When Ni at the Σ7 (321)[-111] symmetric tilt grain boundary in bcc Mo (one solute atom per 0.93 nm²) is calculated with PBEsol (remark: the same calculation in r2SCAN missed its lab check), the energy change on moving the solute from a substitutional site in bulk Mo to the most stable segregation site is -1.29 eV.